With MACE-MPA-0 (machine-learned potential), we obtain for TaRuRhCu (space group Pmmm) a volume per atom of 14.3 A^3/atom.